DFT results

RhNi<sub>2</sub>Cu<sub>2</sub>Al<sub>5</sub> (Cm, #8), shear strain of +3% between the [001] and [010] directions by PET-OMat-S (machine-learned potential) => energy relative to the unstrained cell 2.271 meV/atom, shear stress 1.747 GPa